At the r2SCAN level, Tl3HgRu4O14 in R-3m shows an energy cost of O2 loss of 1.47 eV per molecule and a mass loss as O2 in the first decomposition step of 1.2 %. According to r2SCAN+U, Ba2CoSbO6 in P-6m2 (remark: the crystal is unstable) has an energy cost of O2 loss of 0.42 eV per molecule. At the r2SCAN+U level, Bi11LaO42Te4W4 in P1, No. 1 (remark: the crystal is unstable) shows an energy cost of O2 loss of 1.09 eV per molecule. At the r2SCAN+U level, MnO12Rb6W2 in C2/m, No. 12 (remark: the crystal is unstable) shows an energy cost of O2 loss of 0.35 eV per molecule. According to r2SCAN, Ba6O25Sr4V6 in P3, No. 143 (species: O2) has an energy cost of O2 loss of 8.60 eV per molecule and a mass loss as O2 in the first decomposition step of 1.7 %. At the r2SCAN+U level, orthorhombic Nb2Ni4O9 in Pbcn, No. 60 (remark: the crystal is unstable) shows an energy cost of O2 loss of 4.81 eV per molecule. At the r2SCAN+U level, Ba2SrLa2Cu2Ti3O15 in Pc (remark: the crystal is unstable) shows an energy cost of O2 loss of 0.77 eV per molecule. At the r2SCAN level, Tl12Ru12O41 in Imm2 shows an energy cost of O2 loss of 1.34 eV per molecule and a mass loss as O2 in the first decomposition step of 0.2 %. According to r2SCAN, Na4IrO5 in I4 (remark: the crystal is unstable) has an energy cost of O2 loss of 2.02 eV per molecule.